First-principles data

Li₂InPb (space group Fm3̄m, no. 225); MACE-MPA-0 (machine-learned potential); shear modulus (Hill average) 16.28 GPa; Young's modulus (Hill average) 41.19 GPa; elastic constant C11 41.07 GPa; elastic constant C12 23.22 GPa; elastic constant C44 24.34 GPa; Poisson's ratio (Hill average) 0.265
SiGe₂C (space group P4̄m2, no. 115), +1% strain applied along the [100] axis; GFN1-xTB (tight binding) (remark: without LO-TO splitting); top optical phonon 453 cm⁻¹
MoReS₂Te₂ (space group P3m1, no. 156), +1.6% uniaxial deformation along [0001], cell otherwise fixed; PBE+D3(BJ); density of states within about 0.2 eV of the Fermi level 0.434 states/eV per atom; energy relative to the unstrained cell 1.097 meV/atom; uniaxial stress, positive in tension 1.054 GPa
Ta₄NbWCN₅ (space group Pm, no. 6); PBE; density of states within about 0.4 eV of the Fermi level 0.146 states/eV per atom